La2Ta2O9 (C2/m) by MACE-MPA-0 (machine-learned potential) -> formation energy -3.06 eV atom⁻¹
Ta3CaBa2O9 (P4/mmm) by DFT-PBE (remark: doubtful: it includes the strain energy of another functional's geometry) -> formation energy -2.90 eV atom⁻¹